crystal & space group & system & theory & remark & result & expt. \\
\hline
LaLuO3 & #156 & uniaxial strain ε = -1.5% along [11-20] & PBEsol & doubtful & electron effective mass 1.10 m_e & - \\
Hf2CoGe2 & #12 & at a pressure of 15 GPa & r²SCAN & - & density of states within about 0.2 eV of the Fermi level 0.476 states/eV per atom & - \\
La2NiO4 & I4/mmm & +5.4% shear strain between [100] and [001] & vdW-DF-cx & not the ground state & density of states within about 0.2 eV of the Fermi level 0.238 states/eV per atom; spin polarisation near the Fermi level -19.71 %; largest spin moment on one atom 0.657 μB & unstrained La2NiO4 (phase not stated): ordered moment = 1.68 μB (for Ni, neutron diffraction) \\
Ba3Pd2Ag2 & #71 & - & PBEsol & - & volume 28.8 Å³/atom & - \\
MoNbS4 & #51 & - & LDA & doubtful: it includes the strain energy of another functional's geometry & energy relative to the Pmmn order 1.318 meV/atom & - \\
SnZnSe2 & #156 & - & rev-vdW-DF2 & - & elastic constant C33 28.36 GPa; elastic constant C44 7.77 GPa; Poisson's ratio (Hill average) 0.294 & - \\
NbW5Mo6 & Immm & - & PET-OMat-S (machine-learned potential) & - & volume 16.1 Å³/atom & - \\
LuLa3O & Pm-3m & - & r²SCAN & - & elastic Debye temperature 223.4 K & - \\
Sr2Ag2SeTeF2 & #8 & - & r²SCAN & - & volume 21.5 Å³/atom & - \\
HfSnS3Te & P3m1 & - & r²SCAN+rVV10 & - & formation energy -1.05 eV/atom & - \\
InAl7As7Bi & #8 & - & r²SCAN & - & hole mass (harmonic mean over directions) 0.351 m_e & - \\
C4H5N3Se & #2 & at a pressure of 3 GPa & HSE06+D3 & - & volume 9.6 Å³/atom & - \\
ordered La4YSbSe0.5S1.5 & #12 & - & PET-OMat-S (machine-learned potential) & - & shear modulus (Hill average) 17.75 GPa; Young's modulus (Hill average) 47.49 GPa; Poisson's ratio (Hill average) 0.337; longitudinal speed of sound in a polycrystal 3.531 km/s; transverse speed of sound in a polycrystal 1.749 km/s; elastic Debye temperature 187.0 K & - \\
YPd5Al2 & #139 & - & PET-OMat-S (machine-learned potential) & - & volume 16.1 Å³/atom & - \\
V3Fe4 & #139 & (001) plane strained biaxially by -1% & PBEsol+DMFT & - & largest lasting moment of a d shell in the paramagnet 1.127 μB; largest instantaneous moment of a d shell 2.010 μB; mass enhancement of the quasiparticles 2.504 & - \\
SrCaIrRh3 & R3m & +3% biaxial strain in the (11-20) plane & LAK & - & density of states within about 0.2 eV of the Fermi level 0.974 states/eV per atom & - \\